Calculated properties

formula; space group; method; theoretical electronic band gap [eV]
CdMn2ZrO6; R3; OFR2; 0.86